Calculated properties

InGa2B2P5 (space group R3m, rhombohedral); PBEsol; elastic constant C44: 51.70 GPa; Poisson's ratio (Hill average): 0.260; Vickers hardness (empirical estimate): 8.140 GPa; longitudinal speed of sound in a polycrystal: 6.368 km/s; transverse speed of sound in a polycrystal: 3.627 km/s; elastic Debye temperature: 462.7 K
Zr3PtNiAuZn3 (space group P3, trigonal), neutral antisite Au on the Zr sublattice, 27-atom cell; r2SCAN; mean outward shift of the defect site's first shell of neighbours: -0.004 Å; largest shift of a host atom: 0.166 Å
ScPt2In, (110) film, about 9 Å thick, with Mg for the outermost In; HSE06; calculated band gap: 0.00 eV
NaFeSe2O8 (space group C2/m), F substituting for O (site 3 of 3), 1 in 24; r2SCAN+rVV10; net spin moment of the cell: 14 μB; largest spin moment on one atom: 3.921 μB
RhPt4(10-11) (space group R-3m, rhombohedral), 9.5 Å film; r2SCAN; work function: 5.50 eV
La12InSn3 (space group P4/mmm, tetragonal), neutral vacancy on the Sn sublattice (site 2 of 2), 32-atom cell, from the pure elements; PBEsol; formation energy: 3.95 eV
Mn3Ge(0001) (space group P6_3/mmc, hexagonal), 8.2 Å film; PBEsol; density of states within about 0.2 eV of the Fermi level: 1.493 states/eV per atom; spin polarisation near the Fermi level: 30.79 %; largest spin moment on one atom: 2.080 μB
Rb2YScS4, (11-20) slab, about 8 Å thick; MS0; electron affinity: 1.86 eV